First-principles data

formula; space group; functional; E_f [eV per atom]
Sc3C2Br; P-3m1; r2SCAN meta-GGA; -1.06
HgZn2Se3; Cc; r2SCAN+rVV10; -0.62
Nb12InSnSi4C6; P-6; r2SCAN meta-GGA; -0.55
Ta (tantalum metal); Pmma; r2SCAN meta-GGA; 0.06